γ-ZrH(101) surface, 8.2 Å film by PET-MAD-S 1.6 (machine-learned potential) → E_surf 1.58 J m⁻²
rhombohedral ordered In0.6Al0.4P0.6As0.4(11-20) surface (space group R3m), 4.1 Å film by r2SCAN+D4 (remark: doubtful: it includes the strain energy of another functional's geometry) → E_surf 0.65 J m⁻²
L12 CuAu3(111) surface, 6.9 Å film by EAM (force field) → E_surf 1.26 J m⁻²
tetragonal TaSiAs(100) surface (space group P4/nmm), 3.5 Å film by PBE (remark: doubtful: it includes the strain energy of another functional's geometry) → E_surf 1.52 J m⁻²